{"formula": "HCOOH* → COOH* + H* on Ir(100)", "xc": "harmonic transition-state theory on r²SCAN+rVV10//rev-vdW-DF2", "remark": "the same calculation in rev-vdW-DF2 missed its lab check on barriers", "log10(k1/s⁻¹), forward step, T = 200 °C": 9.1, "log10(k1/s⁻¹), forward step, T = 300 °C": 9.7, "log10(k1/s⁻¹), forward step, T = 400 °C": 10.1, "300 °C reverse rate constant per site at unit coverages, log10(k/s⁻¹)": -0.4, "log10 of the reactive sticking coefficient at 300 °C": 0.0}
{"formula": "reaction Ru(C6H6)(chd)* → Ru(chd)* + C6H6* on Ru(10-15) precovered with 5.9 O per nm²", "case": "1.69 nm² cell, chd: 1,3-cyclohexadiene", "xc": "harmonic transition-state theory on optB88-vdW//rev-vdW-DF2", "remark": "the same calculation in rev-vdW-DF2 missed its lab check on clean surfaces' barriers; the layer rearranges into a higher form than its reference, and a lower one may exist; an adsorbate's ring lies on the surface, and has nearly left its metal; the search may have missed a lower arrangement of the layer; may be too fast, as any rise to the separated fragments isn't counted", "log10(k1/s⁻¹), forward step, T = 200 °C": 10.6, "log10(k1/s⁻¹), forward step, T = 300 °C": 11.1, "log10(k1/s⁻¹), forward step, T = 400 °C": 11.4}